Simulation summary

DFT-r2SCAN gives scandium indium oxide (Sc$_4$In$_2$O$_9$) (P$\bar{3}$c1, no. 165) a splitting of the top two valence bands of 0.00 eV.

DFT-r2SCAN predicts that K$_2$Dy(CO$_3$)(PO$_4$) (P2$_1$/m, no. 11) has a splitting of the top two valence bands of 0.00 eV.